Simulation summary

reaction NH₃* + O* → NH₂* + OH* on the Ir(211) surface by r²SCAN+rVV10//rev-vdW-DF2 (remark: the same calculation in rev-vdW-DF2 missed its lab check; the barrier may be too low, as DFT didn't follow the whole path) → activation energy E_a (reference: reactants adsorbed separately) 0.89 eV
reaction of adsorbed cyclo[C(CH₂CH₃)CHCH(O)CHCH] with adsorbed O to adsorbed cyclo[C(CHCH₃)CHCH(O)CHCH] and OH on Ru(10-11) by optB88-vdW//rev-vdW-DF2 (remark: the same calculation in rev-vdW-DF2 missed its lab check) → activation energy E_a (reference: reactants adsorbed separately) 1.31 eV
reaction Mo((CH3)3CN)2(N(CH3)2)2* + O* → Mo((CH3)3CN)2(CH3NCH2)(N(CH3)2)* + OH* on Mo(110) precovered with 4.6 O per nm², surface cell area 1.75 nm² by RPBE//rev-vdW-DF2 → activation energy E_a (reference: reactants adsorbed separately) 1.71 eV
reaction CH₂NC(CH₃)NC* + O* → CHNC(CH₃)NC* + OH* on the Rh(111) surface by rev-vdW-DF2 (remark: this method missed its lab check) → activation energy E_a (reference: reactants adsorbed separately) 1.03 eV
reaction AlH(CH₃)₂Cl* + Ti(CH₃)Cl₂* → Al(CH₃)₂Cl* + TiH(CH₃)Cl₂* on the Al-terminated Al₃Ti(110) surface by RPBE//rev-vdW-DF2 (remark: the program warned about an electronic state; only an estimate, as no saddle converged) → activation energy E_a (reference: reactants adsorbed separately) 1.22 eV